wurtzite AlN co-doped with Mg (8.33% of cation sites) and Ge (8.33% of cation sites), cell and ions relaxed to zero stress, one Al40Mg4Ge4N48 SQS cell, single ferroelectric domain | LDA (remark: the same calculation in r2SCAN+rVV10 missed its lab check) | piezoelectric strain coefficient d33 6.2 pm/V | piezoelectric strain coefficient d31 -2.6 pm/V | piezoelectric strain coefficient d15 -3.5 pm/V | effective piezoelectric coefficient d33,f of a clamped film along c 4.59 pm/V
wurtzite AlN with Mg on 16.7% of the cation sites and V on 8.33% of the cation sites, stress-free, one quasi-random Al36Mg8V4N48 cell, single domain | r2SCAN+rVV10 (remark: this method missed its lab check) | piezoelectric strain coefficient d33 7.6 pm/V | piezoelectric strain coefficient d31 -2.9 pm/V | piezoelectric strain coefficient d15 -2.4 pm/V | effective piezoelectric coefficient d33,f of a clamped film along c 5.41 pm/V
wurtzite-type AlN containing Si at 12.5% of cation sites and charge-balancing cation vacancies at 4.17% of cation sites, cell and ions relaxed to zero stress, one Al40Si6N48 SQS cell, single ferroelectric domain | r2SCAN (remark: the same calculation in r2SCAN+rVV10 missed its lab check) | piezoelectric strain coefficient d33 5.1 pm/V | piezoelectric strain coefficient d31 -2.0 pm/V | piezoelectric strain coefficient d15 -2.5 pm/V | effective piezoelectric coefficient d33,f of a clamped film along c 3.99 pm/V
wurtzite GaN co-doped with Li (12.5% of cation sites) and Ta (12.5% of cation sites), cell and ions relaxed to zero stress, one Ga36Li6Ta6N48 SQS cell, single ferroelectric domain | PBEsol (remark: the same calculation in r2SCAN+rVV10 missed its lab check; the gap is narrow, which makes responses unsure; functionals disagree widely) | piezoelectric strain coefficient d33 -0.2 pm/V | effective piezoelectric coefficient d33,f of a clamped film along c -1.40 pm/V
wurtzite GaN with Zn on 12.5% of the cation sites and compensating vacancies on 4.17% of the N sites, cell and ions relaxed to zero stress, one Ga42Zn6N46 SQS cell, single ferroelectric domain | HSE06 (remark: the same calculation in r2SCAN+rVV10 missed its lab check) | piezoelectric strain coefficient d33 3.1 pm/V | piezoelectric strain coefficient d31 -1.6 pm/V | piezoelectric strain coefficient d15 -3.4 pm/V | effective piezoelectric coefficient d33,f of a clamped film along c 2.22 pm/V
polar orthorhombic (Pca21) HfO2 with Sn on 3.12% of the cation sites, stress-free, one quasi-random Hf31SnO64 cell, single domain, axis 1 the long one and 3 along the polarization as counted from fluorite | LDA (remark: not checked against measurements) | piezoelectric strain coefficient d33 -2.6 pm/V | piezoelectric strain coefficient d31 -1.8 pm/V | piezoelectric strain coefficient d32 -1.7 pm/V | piezoelectric strain coefficient d15 -1.9 pm/V | piezoelectric strain coefficient d24 7.0 pm/V | effective piezoelectric coefficient d33,f of a clamped film along c -3.80 pm/V
wurtzite AlN with Mg on 12.5% of the cation sites and W on 4.17% of the cation sites, stress-free, one quasi-random Al40Mg6W2N48 cell, single domain | PBEsol (remark: the same calculation in r2SCAN+rVV10 missed its lab check) | piezoelectric strain coefficient d33 10.4 pm/V | piezoelectric strain coefficient d31 -3.8 pm/V | piezoelectric strain coefficient d15 -3.0 pm/V | effective piezoelectric coefficient d33,f of a clamped film along c 7.31 pm/V
polar Pca2₁ phase of Hf0.5Zr0.5O2 with 6.25 cat.% Ga and compensating vacancies on 1.56% of O sites, cell and ions relaxed to zero stress, single Hf15Zr15Ga2O63 SQS cell, single-domain state, 1 along the long axis, 3 along P measured from the fluorite phase | r2SCAN (remark: not checked against measurements) | piezoelectric strain coefficient d33 -1.0 pm/V | piezoelectric strain coefficient d31 -4.8 pm/V | piezoelectric strain coefficient d32 -2.5 pm/V | piezoelectric strain coefficient d15 -4.9 pm/V | piezoelectric strain coefficient d24 12.0 pm/V | effective piezoelectric coefficient d33,f of a clamped film along c -2.96 pm/V
polar orthorhombic (Pca21) Hf0.5Zr0.5O2 with Eu on 18.8% of the cation sites and compensating vacancies on 4.69% of the O sites, stress-free, one quasi-random Hf13Zr13Eu6O61 cell, single domain, axis 1 the long one and 3 along the polarization as counted from fluorite | r2SCAN (remark: not checked against measurements; the polar phase is strongly distorted; a more distorted form of the stress-free polar phase is lower) | piezoelectric strain coefficient d33 -1.2 pm/V | piezoelectric strain coefficient d31 1.3 pm/V | piezoelectric strain coefficient d32 -1.5 pm/V | piezoelectric strain coefficient d15 0.5 pm/V | piezoelectric strain coefficient d24 10.5 pm/V | effective piezoelectric coefficient d33,f of a clamped film along c -1.41 pm/V
polar orthorhombic (Pca2_1) HfO2, La on 6.25% of cation sites, Si on 3.12% of cation sites, compensating O vacancies on 1.56% of O sites, cell and ions relaxed to zero stress, single Hf29La2SiO63 SQS cell, single-domain state, 1 along the long axis, 3 along P measured from the fluorite phase | PBEsol (remark: not checked against measurements; a more distorted form of the stress-free polar phase is lower) | piezoelectric strain coefficient d33 -1.9 pm/V | piezoelectric strain coefficient d31 -2.1 pm/V | piezoelectric strain coefficient d32 -1.6 pm/V | piezoelectric strain coefficient d15 -1.0 pm/V | piezoelectric strain coefficient d24 10.1 pm/V | effective piezoelectric coefficient d33,f of a clamped film along c -3.22 pm/V
layered Sr-doped Pca2₁ ZrO2, Sr on 6.25% of cation sites filling adjacent cation planes ⊥ b in turn, with compensating vacancies on 3.12% of O sites, unstressed Zr30Sr2O62 supercell, single-domain, long axis labelled 1, positive 3 along the polarization relative to the fluorite parent phase | PBEsol (remark: not checked against measurements) | piezoelectric strain coefficient d33 -1.5 pm/V | piezoelectric strain coefficient d31 -2.7 pm/V | piezoelectric strain coefficient d32 -3.2 pm/V | piezoelectric strain coefficient d15 -6.3 pm/V | piezoelectric strain coefficient d24 7.8 pm/V | effective piezoelectric coefficient d33,f of a clamped film along c -3.35 pm/V
polar Pca2₁ phase of HfO2 with 12.5 cat.% Dy and compensating vacancies on 3.12% of O sites, cell and ions relaxed to zero stress, single Hf28Dy4O62 SQS cell, single-domain state, 1 along the long axis, 3 along P measured from the fluorite phase | r2SCAN (remark: not checked against measurements) | piezoelectric strain coefficient d33 -0.8 pm/V | piezoelectric strain coefficient d31 -0.2 pm/V | piezoelectric strain coefficient d32 -2.4 pm/V | piezoelectric strain coefficient d15 1.5 pm/V | piezoelectric strain coefficient d24 8.0 pm/V | effective piezoelectric coefficient d33,f of a clamped film along c -1.70 pm/V
wurtzite AlN co-doped with Be (4.17% of cation sites) and Zr (4.17% of cation sites), cell and ions relaxed to zero stress, one Al44Be2Zr2N48 SQS cell, single ferroelectric domain | r2SCAN+rVV10 (remark: this method missed its lab check) | piezoelectric strain coefficient d33 6.3 pm/V | piezoelectric strain coefficient d31 -2.5 pm/V | piezoelectric strain coefficient d15 -2.6 pm/V | effective piezoelectric coefficient d33,f of a clamped film along c 4.71 pm/V
wurtzite-type ZnO containing La at 4.17% of cation sites and charge-balancing cation vacancies at 2.08% of cation sites, cell and ions relaxed to zero stress, one Zn45La2O48 SQS cell, single ferroelectric domain | HSE06 (remark: the same calculation in r2SCAN+rVV10 missed its lab check) | piezoelectric strain coefficient d33 10.6 pm/V | piezoelectric strain coefficient d31 -5.1 pm/V | piezoelectric strain coefficient d15 -10.8 pm/V | effective piezoelectric coefficient d33,f of a clamped film along c 5.86 pm/V
wurtzite GaN with Be on 25% of the cation sites and Si on 25% of the cation sites, stress-free, one quasi-random Ga24Be12Si12N48 cell, single domain | r2SCAN+rVV10 (remark: this method missed its lab check) | piezoelectric strain coefficient d33 1.6 pm/V | piezoelectric strain coefficient d31 -0.8 pm/V | piezoelectric strain coefficient d15 -1.3 pm/V | effective piezoelectric coefficient d33,f of a clamped film along c 1.26 pm/V
polar orthorhombic (Pca2_1) HfO2, Gd on 6.25% of cation sites, Ce on 3.12% of cation sites, compensating O vacancies on 1.56% of O sites, cell and ions relaxed to zero stress, single Hf29Gd2CeO63 SQS cell, single-domain state, 1 along the long axis, 3 along P measured from the fluorite phase | PBEsol (remark: not checked against measurements) | piezoelectric strain coefficient d33 -2.1 pm/V | piezoelectric strain coefficient d31 -1.8 pm/V | piezoelectric strain coefficient d32 -2.2 pm/V | piezoelectric strain coefficient d15 -1.8 pm/V | piezoelectric strain coefficient d24 8.1 pm/V | effective piezoelectric coefficient d33,f of a clamped film along c -3.47 pm/V
wurtzite-type GaN with gadolinium substituted on 16.7% of the cation sites, cell and ions relaxed to zero stress, one Ga40Gd8N48 SQS cell, single ferroelectric domain | LDA (remark: the same calculation in r2SCAN+rVV10 missed its lab check) | piezoelectric strain coefficient d33 7.1 pm/V | piezoelectric strain coefficient d31 -3.4 pm/V | piezoelectric strain coefficient d15 -5.0 pm/V | effective piezoelectric coefficient d33,f of a clamped film along c 4.40 pm/V
polar orthorhombic (Pca21) HfO2 with Y on 12.5% of the cation sites, Si on 6.25% of the cation sites and compensating vacancies on 3.12% of the O sites, stress-free, one quasi-random Hf26Y4Si2O62 cell, single domain, axis 1 the long one and 3 along the polarization as counted from fluorite | PBEsol (remark: not checked against measurements; the polar phase is strongly distorted; functionals disagree widely) | piezoelectric strain coefficient d33 -3.0 pm/V | effective piezoelectric coefficient d33,f of a clamped film along c -5.36 pm/V
polar orthorhombic (Pca2_1) HfO2, La on 6.25% of cation sites, Al on 6.25% of cation sites, compensating O vacancies on 3.12% of O sites, cell and ions relaxed to zero stress, single Hf28La2Al2O62 SQS cell, single-domain state, 1 along the long axis, 3 along P measured from the fluorite phase | r2SCAN (remark: not checked against measurements; the polar phase is strongly distorted) | piezoelectric strain coefficient d33 -2.6 pm/V | piezoelectric strain coefficient d31 -4.8 pm/V | piezoelectric strain coefficient d32 -3.2 pm/V | piezoelectric strain coefficient d15 -5.1 pm/V | piezoelectric strain coefficient d24 11.2 pm/V | effective piezoelectric coefficient d33,f of a clamped film along c -4.57 pm/V
polar orthorhombic (Pca21) HfO2 with Pb on 9.38% of the cation sites and compensating vacancies on 4.69% of the O sites, stress-free, one quasi-random Hf29Pb3O61 cell, single domain, axis 1 the long one and 3 along the polarization as counted from fluorite | HSE06 (remark: not checked against measurements) | piezoelectric strain coefficient d33 -1.9 pm/V | piezoelectric strain coefficient d31 -6.7 pm/V | piezoelectric strain coefficient d32 -3.7 pm/V | piezoelectric strain coefficient d15 -7.7 pm/V | piezoelectric strain coefficient d24 4.5 pm/V | effective piezoelectric coefficient d33,f of a clamped film along c -4.38 pm/V
polar orthorhombic (Pca21) ZrO2 with Ga on 12.5% of the cation sites and F on 6.25% of the anion sites, cell and ions relaxed to zero stress, single Zr28Ga4O60F4 SQS cell, single-domain state, 1 along the long axis, 3 along P measured from the fluorite phase | PBEsol (remark: not checked against measurements; uncertain, as one strain is very soft; functionals disagree widely) | piezoelectric strain coefficient d33 -0.9 pm/V
polar orthorhombic (Pca2_1) ZrO2, La on 6.25% of cation sites, Y on 6.25% of cation sites, compensating O vacancies on 3.12% of O sites, cell and ions relaxed to zero stress, single Zr28La2Y2O62 SQS cell, single-domain state, 1 along the long axis, 3 along P measured from the fluorite phase | r2SCAN+rVV10 (remark: not checked against measurements; the polar phase is strongly distorted; functionals disagree widely) | piezoelectric strain coefficient d33 0.8 pm/V | effective piezoelectric coefficient d33,f of a clamped film along c 0.89 pm/V
wurtzite-type Al0.75Sc0.25N with lanthanum substituted on 4.17% of the cation sites, cell and ions relaxed to zero stress, one Al34Sc12La2N48 SQS cell, single ferroelectric domain | LDA (remark: the same calculation in r2SCAN+rVV10 missed its lab check) | piezoelectric strain coefficient d33 17.0 pm/V | piezoelectric strain coefficient d31 -6.6 pm/V | piezoelectric strain coefficient d15 -4.5 pm/V | effective piezoelectric coefficient d33,f of a clamped film along c 9.75 pm/V
wurtzite-type ZnO with calcium substituted on 16.7% of the cation sites, cell and ions relaxed to zero stress, one Zn40Ca8O48 SQS cell, single ferroelectric domain | LDA (remark: the same calculation in r2SCAN+rVV10 missed its lab check) | piezoelectric strain coefficient d33 23.9 pm/V | piezoelectric strain coefficient d31 -10.7 pm/V | piezoelectric strain coefficient d15 -13.6 pm/V | effective piezoelectric coefficient d33,f of a clamped film along c 9.35 pm/V
wurtzite AlN co-doped with Ca (33.3% of cation sites) and Ta (16.7% of cation sites), cell and ions relaxed to zero stress, one Al24Ca16Ta8N48 SQS cell, single ferroelectric domain | r2SCAN (remark: the same calculation in r2SCAN+rVV10 missed its lab check; uncertain, as one strain is very soft; functionals disagree widely) | piezoelectric strain coefficient d33 27.8 pm/V
wurtzite-type AlN containing Ge at 12.5% of cation sites and charge-balancing cation vacancies at 4.17% of cation sites, cell and ions relaxed to zero stress, one Al40Ge6N48 SQS cell, single ferroelectric domain | HSE06 (remark: the same calculation in r2SCAN+rVV10 missed its lab check) | piezoelectric strain coefficient d33 5.4 pm/V | piezoelectric strain coefficient d31 -2.2 pm/V | piezoelectric strain coefficient d15 -2.9 pm/V | effective piezoelectric coefficient d33,f of a clamped film along c 4.21 pm/V
wurtzite GaN with Mg on 4.17% of the cation sites and Ti on 4.17% of the cation sites, stress-free, one quasi-random Ga44Mg2Ti2N48 cell, single domain | PBEsol (remark: the same calculation in r2SCAN+rVV10 missed its lab check) | piezoelectric strain coefficient d33 3.2 pm/V | piezoelectric strain coefficient d31 -1.6 pm/V | piezoelectric strain coefficient d15 -3.2 pm/V | effective piezoelectric coefficient d33,f of a clamped film along c 2.32 pm/V
polar Pca2₁ phase of ZrO2 with 6.25 cat.% Dy and compensating vacancies on 1.56% of O sites, cell and ions relaxed to zero stress, single Zr30Dy2O63 SQS cell, single-domain state, 1 along the long axis, 3 along P measured from the fluorite phase | r2SCAN (remark: not checked against measurements) | piezoelectric strain coefficient d33 -1.8 pm/V | piezoelectric strain coefficient d31 -2.7 pm/V | piezoelectric strain coefficient d32 -3.2 pm/V | piezoelectric strain coefficient d15 -3.3 pm/V | piezoelectric strain coefficient d24 8.9 pm/V | effective piezoelectric coefficient d33,f of a clamped film along c -3.63 pm/V
wurtzite AlN co-doped with In (12.5% of cation sites) and Gd (12.5% of cation sites), cell and ions relaxed to zero stress, one Al36In6Gd6N48 SQS cell, single ferroelectric domain | LDA (remark: the same calculation in r2SCAN+rVV10 missed its lab check) | piezoelectric strain coefficient d33 9.1 pm/V | piezoelectric strain coefficient d31 -4.1 pm/V | piezoelectric strain coefficient d15 -5.3 pm/V | effective piezoelectric coefficient d33,f of a clamped film along c 5.82 pm/V
wurtzite-type Ga0.75Sc0.25N with lanthanum substituted on 4.17% of the cation sites, cell and ions relaxed to zero stress, one Ga34Sc12La2N48 SQS cell, single ferroelectric domain | PBEsol (remark: the same calculation in r2SCAN+rVV10 missed its lab check) | piezoelectric strain coefficient d33 11.5 pm/V | piezoelectric strain coefficient d31 -4.6 pm/V | piezoelectric strain coefficient d15 -4.7 pm/V | effective piezoelectric coefficient d33,f of a clamped film along c 7.04 pm/V
polar orthorhombic (Pca21) ZrO2 with Gd on 3.12% of the cation sites and Nb on 3.12% of the cation sites, stress-free, one quasi-random Zr30GdNbO64 cell, single domain, axis 1 the long one and 3 along the polarization as counted from fluorite | r2SCAN (remark: not checked against measurements) | piezoelectric strain coefficient d33 -2.0 pm/V | piezoelectric strain coefficient d31 -4.8 pm/V | piezoelectric strain coefficient d32 -2.9 pm/V | piezoelectric strain coefficient d15 -4.1 pm/V | piezoelectric strain coefficient d24 9.3 pm/V | effective piezoelectric coefficient d33,f of a clamped film along c -4.25 pm/V
wurtzite-type Al0.75Sc0.25N with yttrium substituted on 8.33% of the cation sites, cell and ions relaxed to zero stress, one Al32Sc12Y4N48 SQS cell, single ferroelectric domain | r2SCAN (remark: the same calculation in r2SCAN+rVV10 missed its lab check) | piezoelectric strain coefficient d33 17.8 pm/V | piezoelectric strain coefficient d31 -6.7 pm/V | piezoelectric strain coefficient d15 -3.1 pm/V | effective piezoelectric coefficient d33,f of a clamped film along c 10.24 pm/V